First-principles data

Formula	System	Theory	Result
the transition state of the gas-phase silylation SiBr4 + SiH2Cl2 → SiHCl2SiBr3 + HBr	singlet path	ωB97X-D3(BJ)	breaking Si–Br bond length 2.70 Å; Mayer bond order of the breaking Si–Br bond 0.56; breaking H–Si bond length 1.78 Å; Mayer bond order of the breaking H–Si bond 0.29; Si–Si distance of the bond being formed 2.62 Å; Mayer BO (Si-Si, forming) 0.49
gas-phase ligand-exchange TS for SiBr4 + GeH4 → SiHBr3 + GeH3Br	on the S = 0 spin surface	ωB97X-D3(BJ)	breaking Si–Br bond length 2.35 Å; Mayer bond order of the breaking Si–Br bond 0.85; breaking Ge–H bond length 1.78 Å; Mayer bond order of the breaking Ge–H bond 0.38; distance between the Si and H atoms of the bond being made 1.59 Å; Mayer bond index for the forming Si-H bond 0.55
the second transition state in the aqueous cleavage of the Si-Br bond of Si(SiH3)3-Br (a cluster model of silicon after a halogen's etch) by water	6 further explicit waters, in pure water, associative path; at this point: Si-Br breaks and H transfer	B3LYP-D4/C-PCM	silicon–bromine separation along the bond to the leaving group 2.979 Å; magnitude of the imaginary vibrational frequency 394 1/cm
intermediate in the aqueous cleavage of the Si-Br bond of Si(SiH3)3-Br (a cluster model of silicon after a halogen's etch) by F⁻	4 further explicit waters, etchant at 1 mol/L, associative path; at this point: adduct	B3LYP-D4/C-PCM	silicon–bromine separation along the bond to the leaving group 2.945 Å; d(Si–F) of the new bond 1.716 Å; angle between the newly formed bond and the leaving-group bond 179 degrees
product complex of the vapor-phase ligand redistribution MoH(O)2Br + SiH4 → MoH2(O)2 + SiH3Br	spin multiplicity 1	ωB97X-D3(BJ)	Si-Br internuclear distance for the bond formed in going from reactants to products 2.26 Å; Mayer bond order of the Si–Br bond formed in the reaction 0.96